Computed values

When Ca<sub>5</sub>Ga (P4/mmm, tetragonal) is calculated with DFT-r2SCAN, the formation energy is -0.17 eV per atom. When Ca<sub>8</sub>Cu<sub>3</sub>In<sub>4</sub>N<sub>5</sub> (Immm, orthorhombic) is calculated with DFT-r2SCAN, the formation energy is -0.74 eV per atom.